DFT results

bilayer PtS2 in the antiparallel AbC CbA configuration, vertical pressure Pz = 1 GPa, site labels in bottom-up order, uppercase anions by HSE06-D3(BJ) on r²SCAN+rVV10 geometries (remark: not checked against measurements; sensitive to the layer spacing, which this method didn't relax) → energy (enthalpy) relative to AbC AcB stacking 223.20 meV per unit cell
bilayer SnSe2 in the antiparallel AbC CbA configuration, vertical pressure Pz = 1 GPa, site labels in bottom-up order, uppercase anions by rev-vdW-DF2 (remark: not checked against measurements; sensitive to the choice of valence shells) → energy (enthalpy) relative to AbC AcB stacking 178.61 meV per unit cell, interlayer spacing between the facing atomic planes 3.616 Å
an antiparallel bilayer of HfS2 in AbC CbA stacking, under a vertical pressure of 1 GPa, sites lettered from the bottom, anions in capitals by optB86b-vdW (remark: not checked against measurements; sensitive to the choice of valence shells) → energy (enthalpy) relative to AbC AcB stacking 91.80 meV per unit cell, interlayer spacing between the facing atomic planes 3.344 Å
bilayer PtSe2 in the antiparallel AbC CbA configuration, vertical pressure Pz = 2 GPa, site labels in bottom-up order, uppercase anions by rev-vdW-DF2 (remark: not checked against measurements; sensitive to the choice of valence shells) → energy (enthalpy) relative to AbC AcB stacking 259.96 meV per unit cell, interlayer spacing between the facing atomic planes 3.450 Å
bilayer HfSe2 in the antiparallel AbC CbA configuration, vertical pressure Pz = 2 GPa, site labels in bottom-up order, uppercase anions by r²SCAN+rVV10 (remark: not checked against measurements) → energy (enthalpy) relative to AbC AcB stacking 143.12 meV per unit cell, interlayer spacing between the facing atomic planes 3.440 Å